DFT results

crystal & space group & system & method & calculated bandgap energy [eV] & lab value \\
\hline
CuAu-ordered copper aluminum selenide & P$\bar{4}$m2 & uniaxially strained by -0.8% along [110] & TASK & 2.55 & unstrained CuAlSe2 (I-42d): band gap = 2.67 eV (direct) \\
HfTaZn & Ima2 & - & hybrid DFT (HSE06) & 0.00 & - \\
CsB$_{2}$NbO$_{6}$ & R$\bar{3}$m & - & evGW0@r2SCAN & 4.56 & - \\
Ti$_{2}$SnGeO$_{8}$ & Cmmm & in the unit cell of Hf$_{2}$SnGeO$_{8}$ & hybrid DFT (HSE06) & 2.78 & - \\
ZrTiSe4 & P2/m & -3% biaxial strain in the (100) plane & HSE06+D3(BJ) & 0.00 & - \\
CaPbMo$_{2}$O$_{8}$ & I$\bar{4}$ & - & hybrid DFT (HSE06) & 3.86 & - \\
CdAlSiN$_{3}$ & P2$_{1}$ & biaxial ε$_{∥}$ = -3%, (100) plane & GLLB-SC & 3.50 & - \\
PbRuTeO$_{6}$ & P312 & 5 GPa & LAK & 0.44 & - \\
Cd$_{2}$MgZnS$_{2}$Se$_{2}$ & Pm & - & DD-r2SCANH & 2.92 & - \\
LaInGaSn & Pmmm & - & DFT (PBEsol) & 0.00 & - \\
Na2MgZnB2N4 & C222 & - & TM & 1.47 & - \\
SnSi$_{5}$ & I$\bar{4}$m2 & uniaxially strained by +1.2% along [110] & r2SCANh & 0.89 & - \\
Zn$_{5}$S$_{3}$Se$_{2}$ & R3m & - & mBEEF & 2.28 & - \\
Mo$_{2}$AlRh & I4/mmm & - & DFT (PBEsol) & 0.00 & - \\
Ba2AuO2Cl & R-3m & - & HSEsol & 3.46 & - \\
CsRb$_{2}$At$_{3}$ & P$\bar{3}$m1 & under biaxial strain of +1% in the (0001) plane, other dimensions fixed & MS0 & 3.59 & - \\